Within PBEsol+DMFT, Ru2HfSb (P4/mmm) is found to have a highest long-lived on-site d-electron moment in the paramagnetic (PM) phase of 0.074 Bohr magnetons, a highest instantaneous on-site magnetic moment of the d electrons of 1.447 Bohr magnetons and a mass enhancement m*/m of 1.116. SnAlCo2Fe8 (I4/mmm) was studied in PBEsol+DMFT, where its highest long-lived on-site d-electron moment in the paramagnetic (PM) phase equals 2.358 Bohr magnetons and its highest instantaneous on-site magnetic moment of the d electrons equals 2.654 Bohr magnetons. PtNi3Co2Fe2 (Fmmm) was studied in PBEsol+DMFT, where its highest long-lived on-site d-electron moment in the paramagnetic (PM) phase equals 2.443 Bohr magnetons and its highest instantaneous on-site magnetic moment of the d electrons equals 2.712 Bohr magnetons. RuLaSrBaO6 (R3) (+3% axial strain along [11-20] at fixed cross-section) was studied in PBEsol+DMFT (remark: not the ground state), where its highest long-lived on-site d-electron moment in the paramagnetic (PM) phase equals 2.411 Bohr magnetons and its highest instantaneous on-site magnetic moment of the d electrons equals 2.720 Bohr magnetons. Within PBEsol+DMFT, Al2PdHf (P4/mmm) is found to have a highest long-lived on-site d-electron moment in the paramagnetic (PM) phase of 0.023 Bohr magnetons, a highest instantaneous on-site magnetic moment of the d electrons of 0.798 Bohr magnetons and a mass enhancement m*/m of 1.009. Within PBEsol+DMFT, InAu4Ni (P4/mmm) is found to have a highest long-lived on-site d-electron moment in the paramagnetic (PM) phase of 0.354 Bohr magnetons, a highest instantaneous on-site magnetic moment of the d electrons of 1.009 Bohr magnetons and a mass enhancement m*/m of 1.725. V2NbC2 (R-3m) was studied in PBEsol+DMFT, where its highest long-lived on-site d-electron moment in the paramagnetic (PM) phase equals 0.126 Bohr magnetons, its highest instantaneous on-site magnetic moment of the d electrons equals 1.771 Bohr magnetons and its mass enhancement m*/m equals 1.204. delafossite AlCuO2 (R-3m) (+2% axial strain along [0001] at fixed cross-section) was studied in PBEsol+DMFT, where its highest long-lived on-site d-electron moment in the paramagnetic (PM) phase equals 0.006 Bohr magnetons and its highest instantaneous on-site magnetic moment of the d electrons equals 0.352 Bohr magnetons.